HSE06 run on ZrPd₂In, (110)-oriented film, about 7 Å thick, with Pb for the outermost In (remark: doubtful) finished: E_vac − EF = 4.07 eV
HSE06 run on TiPdP, (001)-oriented film, about 11 Å thick (on the ordered crystal's own axes), with Hf for the outermost Ti finished: E_vac − EF = 3.71 eV
LDA run on BaMg3 (space group Fm-3m), (110) surface, 16.5 Å film finished: E_vac − EF = 2.78 eV
r2SCAN run on (110)-oriented orthorhombic LaPt₂Ge surface (space group Pnma), 7.7 Å film finished: E_vac − EF = 3.62 eV